{"formula": "Ti(OiPr)4 adsorbed on bare GaAs(110)", "case": "coverage 0.55 per nm², intact", "xc": "r²SCAN+rVV10", "shortest bond from adsorbate Ti to surface As [Å]": 2.84, "shortest bond from adsorbate O to surface Ga [Å]": 2.05, "largest change in Ti-O bond length on adsorption [Å]": 0.145, "largest change in C-O bond length on adsorption [Å]": 0.057}